Relaxed structures from a DFT study of the gas-phase ligand exchange Ta(N(CH3)2)5 + SiH2Cl2 → TaH(N(CH3)2)4 + SiHCl2N(CH3)2

They can include metastable forms and fragments. Learned potentials proposed many of the starting structures.

An intermediate (10 C, 2 Cl, 32 H, 5 N, 1 Si and 1 Ta atoms, singlet), relaxed in ωB97X-D3(BJ):
51
pbc="F F F"
Ta 0.122 0.099 -0.218
C 1.336 2.642 -1.533
H 1.149 2.943 -2.58
H 2.321 3.06 -1.248
H 0.577 3.107 -0.897
N 1.337 1.193 -1.395
C 2.471 0.672 -2.148
H 2.564 -0.411 -2.035
H 3.413 1.135 -1.797
H 2.374 0.907 -3.225
C 1.71 -2.452 -0.532
H 1.905 -2.166 0.509
H 1.363 -3.503 -0.538
H 2.679 -2.428 -1.07
N 0.732 -1.574 -1.156
C 0.484 -1.975 -2.527
H 0.097 -3.008 -2.582
H 1.417 -1.936 -3.124
H -0.253 -1.314 -2.999
C 1.328 -0.734 2.592
H 0.727 -1.637 2.45
H 1.026 -0.269 3.55
H 2.383 -1.051 2.703
N 1.186 0.185 1.482
C 2.077 1.326 1.681
H 1.925 2.097 0.918
H 3.137 1.014 1.647
H 1.894 1.791 2.669
C -1.114 2.539 1.134
H -0.65 3.526 0.935
H -0.564 2.066 1.958
H -2.147 2.734 1.482
N -1.119 1.696 -0.055
C -1.896 2.32 -1.109
H -1.462 3.295 -1.402
H -1.923 1.684 -2.004
H -2.936 2.512 -0.787
C -1.293 -2.65 1.107
H -2.233 -3.165 1.357
H -0.586 -2.809 1.932
H -0.877 -3.085 0.193
N -1.538 -1.204 0.906
C -2.028 -0.595 2.161
H -1.196 -0.469 2.866
H -2.46 0.391 1.952
H -2.807 -1.219 2.621
Cl -4.445 -1.774 0.581
Si -2.704 -0.98 -0.463
H -3.369 0.299 -0.714
H -1.398 -0.374 -1.32
Cl -2.736 -2.451 -1.926

An intermediate (10 C, 2 Cl, 32 H, 5 N, 1 Si and 1 Ta atoms, singlet), relaxed in ωB97X-D3(BJ):
51
pbc="F F F"
Ta -0.128 -0.059 0.164
C 0.582 -2.936 0.097
H 1.106 -3.493 -0.703
H 1.346 -2.463 0.725
H 0.038 -3.677 0.714
N -0.327 -1.951 -0.481
C -1.278 -2.614 -1.358
H -0.763 -3.062 -2.229
H -2.041 -1.922 -1.735
H -1.798 -3.435 -0.828
C 1.819 -0.658 -2.24
H 1.25 -1.591 -2.274
H 2.253 -0.487 -3.238
H 2.644 -0.777 -1.516
N 0.96 0.473 -1.839
C 1.696 1.707 -2.163
H 1.218 2.585 -1.718
H 1.731 1.855 -3.257
H 2.739 1.651 -1.815
C -0.064 2.959 0.461
H 0.992 2.687 0.592
H -0.411 3.406 1.413
H -0.121 3.75 -0.312
N -0.873 1.808 0.104
C -2.272 2.168 -0.046
H -2.422 2.88 -0.877
H -2.651 2.638 0.881
H -2.884 1.282 -0.257
C -2.001 -1.748 2.029
H -1.911 -2.469 1.212
H -3.076 -1.592 2.237
H -1.557 -2.193 2.942
N -1.359 -0.49 1.688
C -1.637 0.49 2.73
H -1.133 1.442 2.525
H -1.281 0.122 3.712
H -2.722 0.68 2.823
C 1.662 -0.649 2.562
H 2.49 -1.384 2.546
H 1.886 0.082 3.361
H 0.74 -1.179 2.827
N 1.535 0.017 1.272
C 2.779 0.689 0.942
H 3.609 -0.031 0.815
H 2.688 1.265 0.018
H 3.069 1.39 1.748
Cl -2.954 0.705 -3.116
Si -0.804 0.635 -2.628
H -1.345 -0.106 -1.416
H -0.673 2.09 -2.778
Cl -0.347 -0.491 -4.316
